Benchmark for monoclinic Li2SnO3 (C2/c)

Density
- calculated, r2SCANh: 5.08 g/cm³
- calculated, hybrid DFT (HSE06): 5.04 g/cm³
- calculated, DFT (r2SCAN): 5.03 g/cm³
- experiment: 4.98 g/cm³ (β, single crystal, X-ray density, X-ray diffraction)